cubic molybdenum (space group Im-3m, cubic), Ga randomly substituted for Mo, defect-to-lattice-site ratio 12.0:100 by PBEsol => minimum Ga–Ga nearest-neighbor distance 2.70 Å, shortest Ga–Mo distance 2.65 Å, minimum Mo–Mo nearest-neighbor distance 2.59 Å